Simulation summary

Compound & System & Functional & Remark & Ni 2p3/2 core-level shift with respect to the substrate line [eV] & Initial-state contribution to the substrate-referenced nickel 2p3/2 binding-energy shift [eV] & Final-state component of the Ni 2p3/2 CLS (referenced to the substrate line) [eV] \\
\hline
bare (010) surface of NiSi (space group Pnma, b < a and b < c) & surface Ni atom (bonded to 4 Si, and to Cl of the adsorbate; 0.2 Å above the adsorbate-free surface's top heavy atom) beside reacted SiMe2Cl2 (split into C2H6ClSi (on Ni and Si) and Cl (on Si)), coverage = 0.89/nm2 & r2SCAN ΔSCF on r2SCAN+rVV10 geometries & its lab check passed, but had no case like this; the thin slab distorts; the surface is metastable, as it has a lower form; other products may be lower & -0.91 & -0.91 & 0.00 \\